DFT results

formula & symmetry & case & method & result & observed \\
\hline
Ru2ZrGe & #225 & - & PBE & theoretical density 9.81 g cm⁻³; cohesive energy 6.46 eV per atom; D(E_F) 0.02 per eV per atom & - \\
ScWCl6 & #225 & - & r²SCAN+rVV10 & theoretical density 3.15 g cm⁻³; E_compound − E_competing phases 260 meV per atom; cohesive energy 4.08 eV per atom & - \\
CsAgSiAs2 & #66 & - & r2SCAN & theoretical density 4.69 g cm⁻³; E_compound − E_competing phases -25 meV per atom; cohesive energy 3.16 eV per atom & - \\
KNa2MnF6 & #2 & - & r²SCAN+U & theoretical density 3.12 g cm⁻³; E_compound − E_competing phases 13 meV per atom & - \\
K5Ni2F12 & #160 & - & r²SCAN+U & theoretical density 2.94 g cm⁻³ & - \\
Tl2HgTe2 & #72 & - & r²SCAN+rVV10 & theoretical density 8.17 g cm⁻³; E_compound − E_competing phases 53 meV per atom; cohesive energy 2.32 eV per atom & - \\
Co7Pt & #187 & - & PBE & theoretical density 10.90 g cm⁻³; E_compound − E_competing phases 20 meV per atom; cohesive energy 5.11 eV per atom; D(E_F) 0.90 per eV per atom & - \\
Na(NH3)BH4 & #9 & spin polarization neglected & r2SCAN & theoretical density 0.90 g cm⁻³; cohesive energy 3.19 eV per atom & - \\
tetragonal CoSe & - & - & r²SCAN+rVV10 & theoretical density 6.23 g cm⁻³; E_compound − E_competing phases 106 meV per atom; cohesive energy 4.04 eV per atom; D(E_F) 0.73 per eV per atom & CoSe (P63/mmc): density 7.65 g/cm³ (288 to 298 K), cohesive energy 721 kJ/mol (heats of formation) \\
Mn2RuPt & I4/mmm & - & r2SCAN & theoretical density 12.20 g cm⁻³; cohesive energy 5.00 eV per atom; D(E_F) 0.655 per eV per atom & - \\
GeI & P-3m1 & - & r²SCAN+rVV10 & theoretical density 4.93 g cm⁻³; E_compound − E_competing phases 69 meV per atom; cohesive energy 2.92 eV per atom; D(E_F) 0.04 per eV per atom & - \\
Tl4WO5 & Aea2 & - & r2SCAN & theoretical density 7.37 g cm⁻³; E_compound − E_competing phases 57 meV per atom; cohesive energy 4.43 eV per atom & - \\
Cs4Au2SbP & #38 & - & r2SCAN & theoretical density 5.75 g cm⁻³; E_compound − E_competing phases 0 meV per atom; cohesive energy 2.55 eV per atom & - \\
Li2MnF4 & #74 & - & r²SCAN+U & theoretical density 3.13 g cm⁻³; E_compound − E_competing phases 46 meV per atom & - \\
AgMnF6 & #2 & - & r²SCAN+U & theoretical density 4.53 g cm⁻³; E_compound − E_competing phases -54 meV per atom & - \\
NaCaSbO4 & #4 & - & r2SCAN & theoretical density 4.54 g cm⁻³; E_compound − E_competing phases 60 meV per atom; cohesive energy 4.63 eV per atom & - \\
Nd3CNCl2 & R3m & - & r²SCAN+rVV10 & theoretical density 5.71 g cm⁻³; E_compound − E_competing phases 89 meV per atom & - \\
CuFeCl6 & P2/c & - & r²SCAN+rVV10 & theoretical density 3.00 g cm⁻³; cohesive energy 2.95 eV per atom & - \\
SiHTe & #172 & - & r2SCAN & theoretical density 2.68 g cm⁻³; cohesive energy 3.12 eV per atom & - \\
Bi2O3 & #31 & - & r²SCAN+rVV10 & theoretical density 9.12 g cm⁻³; cohesive energy 3.96 eV per atom & Bi2O3 (P21/c): cohesive energy 1735.6 kJ/mol (298 K, enthalpy of atomisation at 298.15 K); Bi2O3 (α, P21/c): density 9.4 g/cm³ (X-ray density) \\
Fe3BO6 & #62 & - & r2SCAN & theoretical density 4.79 g cm⁻³; E_compound − E_competing phases -1 meV per atom; cohesive energy 5.63 eV per atom & - \\
CsNbMo2S6 & #174 & - & r²SCAN+rVV10 & theoretical density 4.20 g cm⁻³; E_compound − E_competing phases 68 meV per atom; cohesive energy 5.00 eV per atom & - \\
Ti2Fe3Si & #194 & - & r2SCAN & theoretical density 6.25 g cm⁻³; E_compound − E_competing phases -46 meV per atom; cohesive energy 5.16 eV per atom; D(E_F) 0.36 per eV per atom & - \\
HgHfN2 & #166 & - & r²SCAN+D4 & theoretical density 11.35 g cm⁻³; E_compound − E_competing phases 280 meV per atom & - \\